Computed values

compound & space group & theory & result \\
\hline
CdZnAsH & R-3m & r²SCAN & mass per unit volume 6.338 g/cc; avg. NN distance r$_{NN}$ 2.123 Å; lattice parameter a 4.150 Å; lattice parameter c 26.73 Å; average of the 6 shortest interatomic distances from the Cd site 2.672 Å \\
RbIn$_2$TiCl$_6$ & R3 & GGA-PBEsol & mass per unit volume 3.140 g/cc; avg. NN distance r$_{NN}$ 2.613 Å; lattice parameter a 7.492 Å; lattice parameter c 18.79 Å; average of the 6 shortest interatomic distances from the Rb site 3.201 Å \\